First-principles data

[PBEsol on r²SCAN+rVV10 geometries] (001)-oriented polar orthorhombic Hf0.5Zr0.5O2 (space group Pca2_1) between short-circuited (110)-oriented tantalum electrodes, 8 cation planes thick, ordered alloy, bcc Ta strained to fit the film, abrupt single-domain model, polarization counted from cubic fluorite, polarized from bottom to top, with one O moved from the film's outermost layer into the electrode at the bottom interface, one per 79 Å², neutral cell (remark: the same calculation in r2SCAN+rVV10 missed its lab check): ΔE for O transfer (film → electrode) = 0.89 eV
[PBEsol with a finer k-mesh on r²SCAN+rVV10 geometries] RuAl(110)/Pca2_1-HfO2(001)/RuAl(110) heterostructure under short-circuit boundary conditions, 8 cation planes thick, CsCl-type RuAl strained to fit the film, abrupt single-domain model, polarization counted from cubic fluorite, polarized from bottom to top, with one O moved from the film's outermost layer into the electrode at the top interface, one per 79 Å², neutral cell (remark: the same calculation in r2SCAN+rVV10 missed its lab check): ΔE for O transfer (film → electrode) = 2.25 eV
[LDA on r²SCAN+rVV10 geometries] a shorted capacitor of polar (Pca21) Hf0.5Zr0.5O2 (001) between Zr-ended ZrB2(0001) electrodes, 8 cation planes thick, ordered alloy, AlB2-type ZrB2 strained to fit the film, abrupt single-domain model, polarization counted from cubic fluorite, polarized from bottom to top, with one O moved from the film's outermost layer into the electrode at the top interface, one per 79 Å², neutral cell (remark: the same calculation in r2SCAN+rVV10 missed its lab check; the moved atom left the layer that it was put in; the film became distorted at an interface): ΔE for O transfer (film → electrode) = 0.10 eV
[r²SCAN+rVV10] a shorted capacitor of polar (Pca21) ZrO2 (001) between Mo(110) electrodes, 8 cation planes thick, bcc Mo strained to fit the film, abrupt single-domain model, polarization counted from cubic fluorite, polarized from bottom to top, with one O moved from the film's outermost layer into the electrode at the bottom interface, one per 80 Å², neutral cell (remark: this method missed its lab check): ΔE for O transfer (film → electrode) = 2.94 eV
[r²SCAN+rVV10] (001)-oriented polar orthorhombic HfO2 (space group Pca2_1) between short-circuited (110)-oriented platinum electrodes, 8 cation planes thick, fcc Pt strained to fit the film, abrupt single-domain model, polarization counted from cubic fluorite, polarized from bottom to top, with one O moved from the film's outermost layer into the electrode at the bottom interface, one per 79 Å², neutral cell (remark: this method missed its lab check; the electrode is strained by up to 6.2%; an electrode reconstructed; the defect may be spread over several sites; includes a change in the film far from the defect): ΔE for O transfer (film → electrode) = 2.70 eV
[LDA on r²SCAN+rVV10 geometries] a shorted capacitor of polar (Pca21) Hf0.5Zr0.5O2 (001) between Au(111) electrodes, 8 cation planes thick, ordered alloy, fcc Au strained to fit the film, abrupt single-domain model, polarization counted from cubic fluorite, polarized from bottom to top, with one O moved from the film's outermost layer into the electrode at the top interface, one per 79 Å², neutral cell (remark: the same calculation in r2SCAN+rVV10 missed its lab check; an electrode reconstructed; the defect may be spread over several sites): ΔE for O transfer (film → electrode) = 3.54 eV